Simulation summary

Q: What does PBE give for rhombohedral RbLaS2 (R-3m) (+1.6% strain along [0001], no Poisson relaxation)?
A: The hole conductivity effective mass (directional harmonic mean) is 0.792 m₀.